* HfPt₅Bi₂ [I4/mmm, no. 139]: r²SCAN E_form -0.5 eV atom⁻¹
* Pd3Pt5Au4 [P-1]: r²SCAN E_form 0.0 eV atom⁻¹
* Ga₃AsSe₃ [Pc, no. 7]: r2SCAN+rVV10 E_form -0.6 eV atom⁻¹
* tetracalcium aluminoferrite [Pmc2₁, no. 26]: r2SCAN+U E_form -2.9 eV atom⁻¹ [lab value: Ca4Al2Fe2O10 (Ima2): formation enthalpy -5066.8 kJ/mol (298 K)]
* CuGa₃O₅ [P2₁/m, no. 11]: r2SCAN+U+rVV10 E_form -1.9 eV atom⁻¹
* gallium monofluoride [Fm-3m, no. 225]: r²SCAN E_form -1.4 eV atom⁻¹
* Na₃La₄AgTe₈ [R3m, no. 160]: r2SCAN+rVV10 E_form -1.5 eV atom⁻¹
* Ta₇Ru₁₆Al₉ [P4/mmm, no. 123]: r²SCAN E_form -0.8 eV atom⁻¹
* CrSiTeO8 [C2221]: r²SCAN E_form -1.7 eV atom⁻¹
* RbNb₃Mo₂O₁₄ [P-3m1, no. 164]: HSE06 E_form -2.4 eV atom⁻¹
* Hf₂Ti₄AuC₄Cl₃ [C2/m, no. 12]: PBEsol E_form -1.1 eV atom⁻¹
* YPt4Ge3 [P4/mmm]: PBEsol E_form -0.7 eV atom⁻¹
* Y₁₀Al₃Th₄N₁₂ [P-3m1, no. 164]: r²SCAN E_form -1.6 eV atom⁻¹
* PtZn₃ [Pmmn, no. 59]: r²SCAN E_form -0.4 eV atom⁻¹
* Hf2TeO6 [P21]: r²SCAN E_form -2.8 eV atom⁻¹
* ordered TiGe₀.₇₅Si₀.₂₅ [P2₁/m, no. 11]: r²SCAN E_form -0.7 eV atom⁻¹
* CaSnTe₂ [R-3m, no. 166]: r²SCAN E_form -1.0 eV atom⁻¹
* CsAl₅Sb₄Te₂ [I-4m2, no. 119]: r2SCAN+rVV10 E_form -0.5 eV atom⁻¹
* NaNb4C3As2 [R-3m]: r²SCAN E_form -0.6 eV atom⁻¹
* Pt7Sn3 [C2/m]: r²SCAN E_form -0.4 eV atom⁻¹
* CsZnScSeS₂ [Cmc2₁, no. 36]: HSE06 E_form -1.6 eV atom⁻¹
* Ac₂C₂N [C2/m, no. 12]: r2SCAN+rVV10 E_form -0.6 eV atom⁻¹
* BeZn₂Si₃As₆ [I-42d, no. 122]: r²SCAN E_form -0.3 eV atom⁻¹
* BeSnP₂ [P-4m2, no. 115]: r2SCAN+rVV10 E_form -0.3 eV atom⁻¹
* CaCo₃Ti₄O₁₂ [Im-3, no. 204]: r2SCAN+U E_form -2.7 eV atom⁻¹
* Dy8Si8O27 [P2/m]: r²SCAN E_form -3.5 eV atom⁻¹
* Mg₃Hg₄Te₃ [P-43n, no. 218]: r2SCAN+rVV10 E_form -0.4 eV atom⁻¹
* strontium peroxide [I4/mmm, no. 139]: HSE06 E_form -1.9 eV atom⁻¹ [lab value: formation enthalpy -641.42 kJ/mol (298 K)]
* Sc4O3N2 [Cmcm]: r²SCAN E_form -3.0 eV atom⁻¹
* LiTi₁₆Ta₅C₁₄O₉ [P31m, no. 157]: r²SCAN E_form -1.7 eV atom⁻¹
* ZnInAl₂AsSe₄ [P1, no. 1]: r2SCAN+rVV10 E_form -0.8 eV atom⁻¹
* Na₂Li₆Ti₁₂B₃₂Cl [R-3m, no. 166]: r²SCAN E_form -0.9 eV atom⁻¹